{"compound": "Mg2TaN2", "space_group": "P-3m1", "method": "vdW-DF-cx", "energy released on reaction with solid magnesium [eV per Mg atom]": 0.00}
{"compound": "ZrBeSi", "space_group": "P63/mmc", "method": "DFT (r2SCAN)", "energy released on reaction with solid magnesium [eV per Mg atom]": 0.00, "first-step mass gain due to Mg uptake [%]": 0.0}
{"compound": "Zr3BeB5", "space_group": "Cmcm", "method": "DFT (r2SCAN)", "energy released on reaction with solid magnesium [eV per Mg atom]": 0.00, "first-step mass gain due to Mg uptake [%]": 0.0}
{"compound": "Ti3CN", "space_group": "R3m", "method": "r2SCAN+rVV10", "energy released on reaction with solid magnesium [eV per Mg atom]": 0.00, "first-step mass gain due to Mg uptake [%]": 0.0}
{"compound": "Lu3InO", "space_group": "Pm-3m", "method": "DFT (r2SCAN)", "remark": "the crystal is unstable", "energy released on reaction with solid magnesium [eV per Mg atom]": 0.61}